DFT results

a free-standing (010) film of 10 cation layers cut from β (C2/m) Ga2O3, indexed on a 12.2 × 3.0 × 5.8 Å cell, with 3 × (O replaced by NH) on each face per 69 Å² cell | LDA on r2SCAN+rVV10 geometries (remark: not checked against measurements; sensitive to the arrangement of H) | magnitude of the difference between its faces' vacuum levels: 0.00 eV
amorphous In-Ga-Zn oxide (In:Ga:Zn = 1:1:2), O atom (bonded to 2 In and 2 Zn; 3.86 Å from the defect) at interstitial H (charge -1; as H on metal; nearest metals Zn at 1.7 Å, In at 1.9 Å, Zn at 3.2 Å, Ga at 3.3 Å and Ga at 3.3 Å) | HSE06 on r2SCAN geometries (remark: such values missed their lab check; a learned potential made the glass; usually not the lowest form at this charge) | quadrupole coupling C_Q of ¹⁷O: 3.26 MHz